formula & space group & method & volume [Å³/atom] \\
\hline
MgC2 & C2/m & DFT (LDA) & 11.4 \\
cubic AlPtCu4 & F-43m, no. 216 & DFT-r2SCAN & 12.6 \\
inverse perovskite Sr3SnO & - & PET-OMAD-S (machine-learned potential) & 26.4 \\
tetragonal Sc2As & P4/nmm, no. 129 & DFT-r2SCAN & 19.8 \\